First-principles data

Pt2Zn4GaSi in P-62m was studied in DFT-r2SCAN, where its formation energy equals -0.44 eV per atom.